We ran HISS on a ZnZrSc2(110) slab (P4/mmm, #123) (9.0-Å-thick slab) and found that its computed E_g is 0.00 eV. When Au5PdV2 (I4/mmm, #139) is calculated with HSE, the computed E_g is 0.00 eV. We ran HSE on a PtCo3(100) slab (I4/mmm, #139) (3.6-Å-thick slab) and found that its computed E_g is 0.00 eV. We ran HSE on SrCa3Zn4O8 (Pm) and found that its computed E_g is 3.78 eV. We ran HSE on a CuNb2Ti(110) slab (P4mm, #99) (6.9-Å-thick slab) and found that its computed E_g is 0.00 eV. When an ordered Cs0.2Rb0.8Br(100) slab (I4/mmm, #139) (9.8-Å-thick slab) is calculated with HSE, the computed E_g is 4.79 eV. We ran HSE on a thin film exposing the (100) face of Sn2InNi2 (t_film ≈ 9 Å, surface ∥ parent {100}_tet) and found that its computed E_g is 0.00 eV. We ran HSEsol on a Ga3Ni2Ca3(010) slab (C2/m, #12) (8.2-Å-thick slab) and found that its computed E_g is 0.00 eV. When InGe (P4/mmm, #123) is calculated with HSE, the computed E_g is 0.00 eV. When CrInScO6 (Fmm2, #42) is calculated with DD-r2SCANH, the computed E_g is 3.35 eV. We ran HSE12+SOC on Bi2Sb4S4Te5 (Cm, #8) (remark: doubtful: the gap is so narrow that the bands may be crossed or inverted) and found that its computed E_g is 0.08 eV. When a Fe2SrNAs(100) slab (Cmcm, #63) (5.8-Å-thick slab) is calculated with HSE12s, the computed E_g is 0.00 eV. We ran rev-vdW-DF2 on Zn3Au2Rh (P4/mmm, #123) and found that its computed E_g is 0.00 eV. When AlNb4B (P4/mcc, #124) is calculated with HSE, the computed E_g is 0.00 eV. When SnGa3Mg4Sr4 (Pm, #6) is calculated with DFT-LDA, the computed E_g is 0.00 eV. When a thin film exposing the (11-20) face of ZnRh2Sr (thickness: approx. 11 Å, indexing: ordered cell) is calculated with DFT-LDA, the computed E_g is 0.00 eV.